Calculations on the (100) surface plane of orthorhombic S2 Se1 Y2 [Immm] (12.0 Å film) with PBEsol yield a γ_surf of 1.0 J/m2. Calculations on hexagonal strontium platinum silicide SrPt₃Si₂ [P6₃/mmc] with rev-vdW-DF2 (remark: doubtful) yield a DOS near E_F (about ±0.4 eV) of 0.413 states/eV per atom. Calculations on the (110) surface plane of monoclinic potassium antimonide K₃Sb₂ [C2/c] (19.3 Å film) with HSE06 (remark: doubtful: it includes the strain energy of another functional's geometry) yield a γ_surf of 0.1 J/m2. With r2SCAN+SOC, we obtain for the (110) surface plane of tetragonal intermetallic Ir₄CuAl₅ [P4/mmm] (4.2 Å film) an electron work function of 5.0 eV.